Calculated properties

At the DFT-r2SCAN level, α-Ta2C [P-3m1] shows a Δa/a (%) per 1% ΔV/V of 0.34 and a Δc/c$_{0}$ in percent at a ΔV/V$_{0}$ of 1% of 0.33.
According to HSE06+SOC, conduction-band electrons in orthorhombic Ge$_{2}$Ta$_{2}$O$_{7}$ [Cmc2$_{1}$, #36] has a thermoelectric power at 300 K and a carrier density of 1e+18 cm⁻³ of -506 μV K⁻¹, a thermoelectric power at 300 K and a carrier density of 1e+19 cm⁻³ of -309 μV K⁻¹, a thermoelectric power at 300 K and a carrier density of 1e+20 cm⁻³ of -129 μV K⁻¹ and a thermoelectric power at 300 K and a carrier density of 1e+21 cm⁻³ of -37 μV K⁻¹.
According to r2SCAN+SOC, tetragonal SmSF [P4/nmm, #129] has an intrinsic S$_{aa}$(900 K) of -397 μV K⁻¹ and a thermoelectric power of the undoped crystal parallel to the c axis at 900 K of -622 μV K⁻¹.
According to DFT-r2SCAN, tetragonal magnesium acetylide (MgC$_{2}$) [P4$_{2}$/mnm, #136] (remark: has imaginary modes; without LO-TO splitting) has a highest phonon wavenumber at q = 0 (without LO–TO splitting) of 1978 cm^-1.
According to r2SCAN+rVV10, rhombohedral MnGe$_{2}$Se$_{4}$ [R$\bar{3}$m, #166] (T/K = 300) has a frequency below which phonons contribute 50% of κ$_{L}$ of 65 cm^-1 and a frequency below which phonons contribute 90% of κ$_{L}$ of 103 cm^-1.
According to DFT-r2SCAN, monoclinic Al$_{2}$Ag$_{2}$Se$_{3}$S [C2, #5] (T/K = 300) has a grain-interior phonon thermal conductivity parallel to a at 100 nm grain size of 0.61 W m-1 K-1, a lattice contribution to the thermal conductivity along b within one grain of size 100 nm of 0.60 W m-1 K-1 and a lattice thermal conductivity κ$_{L}$ of an individual 100 nm crystallite along the c axis of 0.56 W m-1 K-1.
According to r2SCAN+U, triclinic VBaO$_{3}$ [P1, #1] has an rms atomic displacement of barium per Cartesian direction at 298 K of 0.080 angstrom, an rms atomic displacement of vanadium per Cartesian direction at 298 K of 0.070 angstrom and an rms atomic displacement of oxygen per Cartesian direction at 298 K of 0.082 angstrom.
At the r2SCAN+U and HSE06 level, orthorhombic MnLa$_{3}$O$_{6}$ [Cmc2$_{1}$, #36] shows a maximum longitudinal piezoelectric stress coefficient of 0.21 C m⁻², a piezoelectric coefficient d$_{33}$ maximized over crystal orientation of 0.9 pC/N, a max. shear d coefficient of 2.6 pC/N, a hydrostatic piezoelectric strain coefficient (magnitude) of 2.4 pC/N, a maximum longitudinal g coefficient of 5.7 mV m/N and a (k_t²)_max of 0.1 %.
At the DFT-r2SCAN level, tetragonal dichromium boride (Cr$_{2}$B) [I4/mcm, #140] (remark: has imaginary modes) shows a most negative phonon frequency of -58 cm^-1 and a largest phonon frequency in the Brillouin zone of 671 cm^-1.
According to r2SCAN+SOC, conduction-band electrons in tetragonal tantalum phosphide (TaP) [I4$_{1}$md, #109] (remark: The undoped crystal's own electrons and holes change the coefficient by 10 μV/K or more up to 10²⁰ per cm³ at 300 K, up to 10²⁰ at 600 K and up to 10²¹ at 900 K, and the second set's often at heavier doping and lower temperature too. Those values hang on the overlap, and on giving electrons and holes the same relaxation time. r2SCAN can close a real gap. HSE06 gives these bands no gap) has a peak relaxation-time-normalized power factor at 600 K with S at least 100 μV K⁻¹ in absolute value of 78 ×10¹⁰ W/(m K² s).
According to DFT-r2SCAN, tetragonal CoSr$_{3}$ON$_{2}$ [P4/mmm, #123] (T/K = 300) has a median mean free path of heat-carrying phonons of 23 nm, a median group velocity v$_{g}$ of the heat carriers of 2.7 km/s and a median lifetime of heat-carrying phonons of 8.2 ps.
According to DFT-r2SCAN, RbBe2P3O10 [C2/c] (at 300 K) has a κ$_{L}$,a of 3.2 W m-1 K-1, a lattice thermal conductivity along the b axis of 2.2 W m-1 K-1 and a lattice thermal conductivity κ$_{l}$ in the c direction of 1.9 W m-1 K-1.